DFT results

At the r2SCAN+rVV10 level, wurtzite-type AlN with scandium on 50% of the cation sites, segregated to every second (0001) plane (no applied stress or strain, modeled with an Al$_{24}$Sc$_{24}$N$_{48}$ cell) shows a Bader charge of Sc (average) of 1.87 e, a Bader charge of Al (average) of 2.48 e and a Bader charge of N (average) of -2.17 e.
According to r2SCAN+rVV10, Hf$_{0.5}$Zr$_{0.5}$O$_2$:Sc (Pca2₁, 6.25% cation-site substitution, 1.56% of O sites vacant for charge balance) (coherent with the (001) plane of the polar phase at +3% biaxial strain, in its own most stable orientation, one SQS supercell (Hf$_{15}$Zr$_{15}$Sc$_2$O$_{63}$)) has a Bader charge of Sc (average) of 2.12 e, a Bader charge of Hf (average) of 2.73 e, a Bader charge of Zr (average) of 2.69 e and a Bader charge of O (average) of -1.36 e.
According to r2SCAN+rVV10, tetragonal (P42/nmc) Hf0.5Zr0.5O2 with Sc on 3.12% of the cation sites and P on 3.12% of the cation sites (stress-free, one quasi-random Hf15Zr15ScPO64 cell) has a Bader charge of Sc (average) of 2.14 e, a Bader charge of Hf (average) of 2.74 e, a Bader charge of Zr (average) of 2.70 e, a Bader charge of P (average) of 3.86 e and a Bader charge of O (average) of -1.37 e.
According to r2SCAN+rVV10, HfO$_2$:Sc (Pca2₁, 6.25% cation-site substitution, 1.56% of O sites vacant for charge balance) (film orientation (111), +2% biaxial strain, Hf$_{30}$Sc$_2$O$_{63}$ simulation cell, one quasi-random structure) has a Bader charge of Sc (average) of 2.12 e, a Bader charge of Hf (average) of 2.73 e and a Bader charge of O (average) of -1.37 e.